Ta2FeS6 (space group Cm) by HSE06+D3 => mean separation ⟨d⟩ between tantalum and its 6 closest neighbors 2.420 Å
Ti3TaNb2Hf2C8 (space group P1) by r²SCAN => mean separation ⟨d⟩ between tantalum and its 6 closest neighbors 2.214 Å
CrTaHfN3 (space group C2/m) by GGA-PBEsol => mean separation ⟨d⟩ between tantalum and its 6 closest neighbors 2.176 Å
HfTa2WC4 (space group Cm) by r²SCAN => mean separation ⟨d⟩ between tantalum and its 6 closest neighbors 2.230 Å